DFT results

Calculations on Al5PSb4 in R3m with HSE06 yield a lattice constant a of 4.264 Å, a lattice constant c of 52.31 Å, a density of 3.948 g/cm³, a mean distance to the nearest neighbour of 2.575 Å and a shortest distance between two atoms of 2.377 Å. With AM05, we obtain for a neutral Cu interstitial in CdZn₃Te₄ in R3m (32-atom host supercell, chemical potentials taken from the elemental phases) (remark: doubtful: it includes the strain energy of another functional's geometry) a formation energy of 1.84 eV. Calculations on Te substituting for Sb (site 5 of 7) in In2Ga5Sb7 in P1 (1 in 14) with r2SCAN+SOC (remark: doubtful) yield a substitution energy of 0.31 eV. Calculations on the (100) surface of MgGa2GeN4 in I-42m (9.2 Å film) with PBEsol+D3 (remark: doubtful: it includes the strain energy of another functional's geometry) yield a surface energy of 3.48 J/m². Calculations on the (311) surface of fluorite-type PtSn2 in Fm-3m (9.7 Å film) with HSE06 yield a density of states within about 0.2 eV of the Fermi level of 0.358 states/eV per atom. With PBEsol, we obtain for the (110) surface of VW2GeSi5 in I4mm (4.5 Å film) a density of states within about 0.2 eV of the Fermi level of 0.695 states/eV per atom. Calculations on a neutral vacancy on the C sublattice in Nb₂CP in P6₃/mmc (32-atom simulation cell) with r2SCAN yield a density of states within about 0.4 eV of the Fermi level of 0.309 states/eV per atom. With HSE06, we obtain for the (112̄0) face of MgLa₂MnO₆ in R3̄ (11.0 Å thick film) a surface energy of 1.19 J/m². With SOGGA11, we obtain for a neutral vacancy on the Pd sublattice in FePd₂Cu in P4/mmm (32-atom simulation cell) a density of states within about 0.4 eV of the Fermi level of 0.784 states/eV per atom, a spin polarisation near the Fermi level of -43.88 %, a net spin moment of the cell of 27.25 μB and a largest spin moment on one atom of 2.941 μB. With r2SCAN+SOC, we obtain for the (101) face of Ba₅Ag in P4/mmm (8.1 Å thick film) a computed band gap of 0.00 eV. Calculations on a neutral vacancy on the O sublattice (4-fold site) in MgZn₂WO₆ in R3 (40-atom simulation cell) with TASK yield a computed widest gap near the Fermi level of 1.807 eV and a computed gap between filled and empty levels of 1.807 eV. Calculations on Ge-site Pb (site 2 of 3) in LaYRh₂Ge₄ in C2/m (1/16 substitution) with PBEsol yield a substitution energy of 1.24 eV.